cleavage of hydrogen from surface-bound NH$_{3}$, with NH$_{2}$ and H both staying adsorbed, on Al$_{3}$Ti(110) terminated by aluminum
functional: r²SCAN+rVV10//rev-vdW-DF2
remark: not checked against measurements
reaction energy for separately adsorbed reactants and products: -0.41 eV